Computed values

Task: estimate the DFT-LDA result for monoclinic (P21/c) HfO2 with Ba on 3.12% of the cation sites and compensating vacancies on 1.56% of the O sites (clamped to the polar phase's (001) plane at 0% biaxial strain, in its own lowest orientation, one quasi-random Hf31BaO63 cell) (remark: not checked against measurements).
Answer: energy relative to the polar o-phase (Pca2_1) film -28.9 meV per formula unit

Q: What does r2SCAN+rVV10 give for tetragonal P42/nmc ZrO₂ with Mg substituting 3.12% of the cation sites and charge-compensating vacancies on 1.56% of the O sites (clamped to the polar phase's (001) plane at -2% biaxial strain, in its own lowest orientation, one quasi-random Zr31MgO63 cell) (remark: this method missed its lab check)?
A: The energy relative to the polar o-phase (Pca2_1) film is 6.4 meV per formula unit.

Task: estimate the DFT (PBEsol) result for tetragonal P42/nmc HfO₂ with Ca substituting 3.12% of the cation sites and charge-compensating vacancies on 1.56% of the O sites (clamped to the polar phase's (001) plane at -2% biaxial strain, in its own lowest orientation, one quasi-random Hf31CaO63 cell) (remark: the same calculation in r2SCAN+rVV10 missed its lab check).
Answer: energy relative to the polar o-phase (Pca2_1) film 51.0 meV per formula unit

Task: estimate the HSE06 on r2SCAN+rVV10 geometries result for tetragonal (P42/nmc) ZrO2 with Ba on 3.12% of the cation sites and compensating vacancies on 1.56% of the O sites (clamped to the polar phase's (111) plane at +1% biaxial strain, in its own lowest orientation, one quasi-random Zr31BaO63 cell) (remark: the same calculation in r2SCAN+rVV10 missed its lab check; the tetragonal cell is distorted, and is tetragonal only on average).
Answer: energy relative to the polar o-phase (Pca2_1) film 17.9 meV per formula unit

Q: What does DFT-LDA give for tetragonal P42/nmc Hf₀.₅Zr₀.₅O₂ with Y substituting 6.25% of the cation sites and charge-compensating vacancies on 1.56% of the O sites (clamped to the polar phase's (001) plane at +1% biaxial strain, in its own lowest orientation, one quasi-random Hf15Zr15Y2O63 cell) (remark: the same calculation in r2SCAN+rVV10 missed its lab check; the tetragonal cell is distorted, and is tetragonal only on average)?
A: The energy relative to the polar o-phase (Pca2_1) film is 26.9 meV per formula unit.

Task: estimate the DFT-LDA result for tetragonal HfO₂ (P42/nmc) (clamped to the polar phase's (101) plane at 0% biaxial strain, in its own lowest orientation) (remark: the same calculation in r2SCAN+rVV10 missed its lab check).
Answer: energy relative to the polar o-phase (Pca2_1) film 70.1 meV per formula unit

Q: What does r2SCAN meta-GGA give for P21/c HfO₂ with 3.12% of the cations replaced by Sr, charge-balanced by O vacancies at 1.56% site concentration (clamped to the polar phase's (111) plane at +1% biaxial strain, in its own lowest orientation, one quasi-random Hf31SrO63 cell) (remark: not checked against measurements)?
A: The energy relative to the polar o-phase (Pca2_1) film is 27.6 meV per formula unit.

Task: estimate the r2SCAN meta-GGA result for polar orthorhombic (Pca21) ZrO2 with Gd on 6.25% of the cation sites and compensating vacancies on 1.56% of the O sites (clamped to the polar phase's (001) plane at -1% biaxial strain, in its own lowest orientation, one quasi-random Zr30Gd2O63 cell) (remark: not checked against measurements).
Answer: energy relative to the polar o-phase (Pca2_1) film 0.0 meV per formula unit

Task: estimate the HSE06 on r2SCAN+rVV10 geometries result for tetragonal Hf₀.₅Zr₀.₅O₂ (P42/nmc) (clamped to the polar phase's (111) plane at 0% biaxial strain, in its own lowest orientation, one quasi-random Hf16Zr16O64 cell) (remark: the same calculation in r2SCAN+rVV10 missed its lab check).
Answer: energy relative to the polar o-phase (Pca2_1) film 54.7 meV per formula unit

Task: estimate the DFT-LDA result for antipolar orthorhombic (Pbca) HfO₂ doped with 6.25 cat.% Ce (clamped to the polar phase's (001) plane at -3% biaxial strain, in its own lowest orientation, one quasi-random Hf30Ce2O64 cell) (remark: not checked against measurements).
Answer: energy relative to the polar o-phase (Pca2_1) film -88.8 meV per formula unit

Q: What does HSE06 on r2SCAN+rVV10 geometries give for monoclinic (P21/c) ZrO2 with Sr on 3.12% of the cation sites and compensating vacancies on 1.56% of the O sites (clamped to the polar phase's (001) plane at -2% biaxial strain, in its own lowest orientation, one quasi-random Zr31SrO63 cell) (remark: not checked against measurements)?
A: The energy relative to the polar o-phase (Pca2_1) film is -35.1 meV per formula unit.

Task: estimate the HSE06 on r2SCAN+rVV10 geometries result for Ge-substituted Hf₀.₅Zr₀.₅O₂ with the tetragonal P42/nmc structure and an Ge cation fraction of 6.25% (clamped to the polar phase's (111) plane at +1% biaxial strain, in its own lowest orientation, one quasi-random Hf15Zr15Ge2O64 cell) (remark: the same calculation in r2SCAN+rVV10 missed its lab check; the tetragonal cell is distorted, and is tetragonal only on average).
Answer: energy relative to the polar o-phase (Pca2_1) film 1.0 meV per formula unit

Q: What does DFT (PBEsol) give for P21/c Hf₀.₅Zr₀.₅O₂ with 6.25% of the cations replaced by Gd, charge-balanced by O vacancies at 1.56% site concentration (clamped to the polar phase's (111) plane at +3% biaxial strain, in its own lowest orientation, one quasi-random Hf15Zr15Gd2O63 cell) (remark: not checked against measurements)?
A: The energy relative to the polar o-phase (Pca2_1) film is -42.2 meV per formula unit.

Q: What does HSE06 on r2SCAN+rVV10 geometries give for P21/c Hf₀.₅Zr₀.₅O₂ with 6.25% of the cations replaced by La, charge-balanced by O vacancies at 1.56% site concentration (clamped to the polar phase's (111) plane at 0% biaxial strain, in its own lowest orientation, one quasi-random Hf15Zr15La2O63 cell) (remark: not checked against measurements; the monoclinic phase is strongly distorted)?
A: The energy relative to the polar o-phase (Pca2_1) film is 76.2 meV per formula unit.

Q: What does DFT-LDA give for Ce-substituted Hf₀.₅Zr₀.₅O₂ with the tetragonal P42/nmc structure and an Ce cation fraction of 6.25% (clamped to the polar phase's (111) plane at +3% biaxial strain, in its own lowest orientation, one quasi-random Hf15Zr15Ce2O64 cell) (remark: the same calculation in r2SCAN+rVV10 missed its lab check; the tetragonal cell is distorted, and is tetragonal only on average)?
A: The energy relative to the polar o-phase (Pca2_1) film is -7.6 meV per formula unit.

Task: estimate the DFT-LDA result for P21/c Hf₀.₅Zr₀.₅O₂ with 6.25% of the cations replaced by Al, charge-balanced by O vacancies at 1.56% site concentration (clamped to the polar phase's (001) plane at -3% biaxial strain, in its own lowest orientation, one quasi-random Hf15Zr15Al2O63 cell) (remark: not checked against measurements).
Answer: energy relative to the polar o-phase (Pca2_1) film -28.4 meV per formula unit